single Bi adatom on uncoated InP(110) by r2SCAN+rVV10 → minimum adatom–P distance in the ground-state adsorption geometry 2.71 Å, height h at the preferred adsorption site, above the top atom of the clean surface 1.11 Å, atoms-in-molecules (AIM) charge at the lowest-energy site 0.12 e, absolute value of the Hirshfeld-projected spin moment on the adatom, most stable site 0.61 μ_B